We ran r²SCAN on the a-Ta₀.₇Al₀.₃O₂.₂/4H-SiC interface (remark: a learned potential made the glass) and found that its insulator density is 5.95 g/cc and its electronic contribution to the insulator's dielectric constant is 3.36.
When Pnma YF3(101) on Fd-3m Ge(111) is calculated with r2SCAN+rVV10, the work of separation W_sep is 0.610 J/m², the d_min (film–substrate) is 1.89 Å and the interface dipole is -0.687 eV.
When a vertical SnS₂/PtTe₂ heterostructure of monolayers is calculated with r2SCAN+rVV10 with HSE06 band edges (remark: unreliable, as it has next to no gap; this method failed a lab check: barrier for holes), the VBO (PtTe₂ relative to SnS₂) is 2.69 eV.
We ran r2SCAN+rVV10 on P6₃/mmc Re (0001) deposited on P3₁21 AlAsO₄ (0001) (remark: this method failed a lab check: work of separation) and found that its work of separation W_sep is 1.72 J/m².
We ran r2SCAN+rVV10 on Pnma NiGe (001) deposited on R3̄m NaInS₂ (101̄4) (remark: this method failed a lab check: work of separation) and found that its work of separation W_sep is 0.743 J/m².
When Ca₃AlAs₃ (Pnma) is calculated with r2SCAN+rVV10, the interfacial adhesion work W_adh with Ag(001) at the r²SCAN+rVV10 level is 0.92 J/m², the γ_int with Ag(001) (r²SCAN+rVV10) is 1.12 J/m² and the r2SCAN+rVV10 wetting ratio with Ag(001) is 0.36.
We ran r2SCAN+rVV10 with HSE06 band edges on a P6₃/mcm Hf₅Ge₃ (101̄0)/P4/nmm SnO (001) stack (remark: this method failed a lab check: a barrier's change between two metals on one substrate) and found that its n-SBH is -0.161 eV and its p-SBH is 0.403 eV.
We ran r2SCAN+rVV10 with HSE06 band edges on Ibam SiSe2(010) on F-43m TiCoSb(100) and found that its VBO (SiSe₂ relative to TiCoSb) is -1.12 eV and its CBO (SiSe₂ relative to TiCoSb) is 0.138 eV.
We ran HSE06 + spin-orbit coupling on the junction between HgCdTe (Hg content 31.25%) and CdTe, (001) orientation, at the in-plane lattice constant of CdTe and found that its CBO (CdTe relative to Hg₀.₃₁₂₅Cd₀.₆₈₇₅Te) is 0.405 eV, its VBO (Hg₀.₃₁₂₅Cd₀.₆₈₇₅Te relative to CdTe) is 0.168 eV, its computed band gap of Hg₀.₃₁₂₅Cd₀.₆₈₇₅Te is 0.693 eV and its computed band gap of CdTe is 1.27 eV.
When Pm-3m YB6(111) on P63/mmc Na3P(10-10) is calculated with r2SCAN+rVV10 with HSE06 band edges (remark: this method failed a lab check: a barrier's change between two metals on one substrate), the n-SBH is -0.176 eV and the p-SBH is 1.33 eV.
When R3̄c GaF₃ (011̄2) deposited on Pmc2₁ InGaN₂ (010) [wurtzite (10-10)] is calculated with r2SCAN+rVV10, the work of separation W_sep is 1.40 J/m², the d_min (film–substrate) is 1.88 Å and the interface dipole is 2.33 eV.
Experiment gives Pt on HfO2 a Schottky barrier for electrons of 3.3 eV (film, from band gap minus valence band offset, XPS). When Pt (001) on HfO₂ (210) (polar orthorhombic hafnia type) is calculated with r2SCAN+rVV10 with HSE06 band edges, the n-SBH is 3.65 eV.
We ran r2SCAN+rVV10 on Fm3̄m Al (111) deposited on Pm3̄m NdB₆ (111) and found that its work of separation W_sep is 1.40 J/m², its d_min (film–substrate) is 2.24 Å and its contact potential difference (CPD) is -0.00565 eV.
We ran r2SCAN+rVV10 on Pmn21 Ag3PS4(110) on P63mc AlN(10-10) and found that its work of separation W_sep is 1.17 J/m², its d_min (film–substrate) is 2.16 Å and its interface dipole is 0.294 eV.
We ran r2SCAN+rVV10 on Immm Na₂PtO₂ (011) deposited on P4₂/mnm SnO₂ (110), coincidence cell 4 and found that its work of separation W_sep is 0.910 J/m², its d_min (film–substrate) is 2.18 Å and its interface dipole is -3.33 eV.
We ran r²SCAN on LiNi₄Cd₈ (I4/mmm) and found that its formation energy is -0.04 eV per atom.
When Fm-3m CrN(100) on Fd-3m MgAl2O4(100) is calculated with r2SCAN+rVV10, the d_min (film–substrate) is 1.92 Å.
We ran r2SCAN+rVV10 on Pm3̄m YMg (100) deposited on Fm3̄m SrO (100), coincidence cell 2 (remark: this method failed a lab check: work of separation) and found that its work of separation W_sep is 1.58 J/m².
We ran r2SCAN+rVV10 on P6/mmm YSi₂ (101̄1) deposited on Pnma NiSi (001) and found that its work of separation W_sep is 2.20 J/m², its d_min (film–substrate) is 2.32 Å and its contact potential difference (CPD) is -0.530 eV.
When Fm3̄m Al (111) deposited on Fm3̄m CdO (100) is calculated with r2SCAN+rVV10 (remark: this method failed a lab check: work of separation), the work of separation W_sep is 1.63 J/m².
When Pnma Sb₂Se₃ (100) deposited on P4mm BaTiO₃ (100) is calculated with r2SCAN+rVV10, the work of separation W_sep is 0.436 J/m², the d_min (film–substrate) is 2.63 Å and the interface dipole is -0.462 eV.
We ran r2SCAN+rVV10 with HSE06 band edges on a Fm3̄m TiN (100)/I4₁/amd CaCrO₄ (100) stack (remark: this method failed a lab check: a barrier's change between two metals on one substrate) and found that its n-SBH is 0.256 eV and its p-SBH is 3.30 eV.
When P4₂/mnm ZnSb₂O₆ (100) deposited on P4₂/mnm SnO₂ (100) is calculated with r2SCAN+rVV10, the work of separation W_sep is 3.22 J/m², the d_min (film–substrate) is 1.99 Å and the interface dipole is -0.139 eV.
We ran r2SCAN+rVV10 with HSE06 band edges on P3̄m1 Nd₂O₂S (011̄1) on top of P4₂/mnm SnO₂ (100) (remark: 4f levels left out) and found that its VBO (Nd₂O₂S relative to SnO₂) is 2.26 eV and its CBO (Nd₂O₂S relative to SnO₂) is 3.29 eV.